DFT results

Within r2SCAN, Ga4Pt2Zn (space group No. 166) is found to have a R(450 nm) of 49 %, a R(550 nm) of 57 %, a R(633 nm) of 69 % and a R(650 nm) of 70 %.
Ag4La (space group No. 139) was studied in r2SCAN, where its R(450 nm) equals 44 %, its R(550 nm) equals 65 %, its R(633 nm) equals 71 % and its R(650 nm) equals 72 %.